{"compound": "O overlayer of adatoms on Al-terminated Ni2Al3(10-11)", "system": "A = 1.21 nm²", "method": "RPBE//rev-vdW-DF2", "remark": "not checked against measurements; the surface itself rearranges; may be far too high, as forms that rebuild the surface were set aside", "adsorbate formation energy averaged over the layer, 13.2 nm⁻², with the chemical potential set by O2(g) [eV]": -3.93, "adsorbate formation energy averaged over the layer, 15.7 nm⁻², with the chemical potential set by O2(g) [eV]": -3.75}